First-principles data

Task: estimate the DFT (r2SCAN) result for the 189Os Mössbauer spectrum of hexagonal TiOsP (space group #189).
Answer: nuclear quadrupole coupling constant of osmium 2.26 mm/s, principal EFG component V_zz at the Os site 3.17 ×10²¹ V/m² and Os-site field-gradient asymmetry parameter 0.34

Q: What does DFT (r2SCAN) give for the 189Os Mössbauer spectrum of tetragonal GdOsIrSi₂ (space group #119)?
A: The nuclear quadrupole coupling constant of osmium is 4.38 mm/s, the principal EFG component V_zz at the Os site is 6.16 ×10²¹ V/m² and the Os-site field-gradient asymmetry parameter is 0.00.

Q: What does DFT (r2SCAN) give for the 189Os Mössbauer spectrum of tetragonal OsGa₃ (space group #136)?
A: The nuclear quadrupole coupling constant of osmium is -3.49 mm/s, the principal EFG component V_zz at the Os site is -4.91 ×10²¹ V/m² and the Os-site field-gradient asymmetry parameter is 0.10.

Task: estimate the DFT (r2SCAN) result for the 189Os Mössbauer spectrum of monoclinic Eu₃Os₂O₁₀ (space group #12).
Answer: nuclear quadrupole coupling constant of osmium 19.95 mm/s, principal EFG component V_zz at the Os site 28.0 ×10²¹ V/m² and Os-site field-gradient asymmetry parameter 0.19

Task: estimate the DFT (r2SCAN) result for the 189Os Mössbauer spectrum of Ca2PbOsO6 (space group R3).
Answer: nuclear quadrupole coupling constant of osmium 2.06 mm/s, principal EFG component V_zz at the Os site 2.89 ×10²¹ V/m² and Os-site field-gradient asymmetry parameter 0.00

Q: What does DFT (r2SCAN) give for the 99Ru Mössbauer spectrum of hexagonal Y₁₀Mg₃Ru (space group #194)?
A: The nuclear quadrupole coupling constant of ruthenium is 0.79 mm/s, the principal EFG component V_zz at the Ru site is 10.2 ×10²¹ V/m² and the Ru-site field-gradient asymmetry parameter is 0.07.

Q: What does DFT (r2SCAN) give for the 189Os Mössbauer spectrum of Gd3Os4Ge13 (space group Pm-3n)?
A: The nuclear quadrupole coupling constant of osmium is 3.33 mm/s, the principal EFG component V_zz at the Os site is 4.68 ×10²¹ V/m² and the Os-site field-gradient asymmetry parameter is 0.01.

Q: What does r²SCAN+rVV10 give for the 189Os Mössbauer spectrum of tetragonal Tl₂OsBr₆ (space group #139)?
A: The nuclear quadrupole coupling constant of osmium is 23.38 mm/s, the principal EFG component V_zz at the Os site is 32.8 ×10²¹ V/m² and the Os-site field-gradient asymmetry parameter is 0.00.